Computed values

[DFT (r2SCAN)] hexagonal iron silicide (Fe9Si) (space group P6_3/mmc): magnetic moment per atom = 2.28 μB per atom
[r2SCAN+rVV10] monoclinic bismuth scandium oxide (BiSc3O6) (space group P2_1): magnetic moment per atom = 0.00 μB per atom
[DFT (r2SCAN)] monoclinic sodium magnesium fluoride (Na2Mg3F8) (space group C2/m): D_calc = 2.79 g/cm3, decomposition energy (negative if stable) = 40 meV per atom, cohesive energy = 4.65 eV per atom
[DFT (r2SCAN)] tetragonal Co4Al intermetallic (space group I4/m): highest magnetic moment on any atom = 1.73 Bohr magnetons, Js = 1.34 T, absolute spin polarisation at the Fermi level = 51 %, magnetic energy difference ΔE = E_other − EFM (lowest-energy other order) = 100 meV per magnetic atom
[DFT (r2SCAN)] orthorhombic Mn2Co4Ga intermetallic (space group Pmmn): theoretical electronic band gap = 0.00 eV
[r2SCAN+rVV10] tetragonal O1 Te2 V2 (space group I4/mmm): atomic volume = 21.4 Å³/atom
[r2SCAN+rVV10] monoclinic La2PdAg2Bi4 intermetallic (space group P2_1/m): formation energy from the elements = -0.67 eV per atom
[r2SCAN+U] tetragonal iron oxide (FeO) (space group P4_2/mmc): theoretical electronic band gap = 1.06 eV
[DFT (r2SCAN)] trigonal Nb2V5Cu3 intermetallic (space group P-3m1): magnetic moment per atom = 0.01 μB per atom
[diffusion Monte Carlo on cohesion (with LDA's fixed nodes, against r2SCAN+rVV10)] rhombohedral B2 C1 S2 Si1 (space group R3m): cohesive energy correction ΔE_coh from diffusion quantum Monte Carlo = -0.15 eV per atom
[r2SCAN+rVV10] MnSnS2 (space group P-3m1): atomic volume = 20.7 Å³/atom
[DFT (r2SCAN)] orthorhombic yttrium indium nitride (YIn3N4) (space group Pmn2_1): formation energy from the elements = -0.50 eV per atom